Computed values

- Cu6AsN (Fm-3m): TPSSh (remark: doubtful: the cell and its end members may not have kept one structure) energy of mixing from Cu3N and Cu3As in the Pm-3m structure 20.66 meV/atom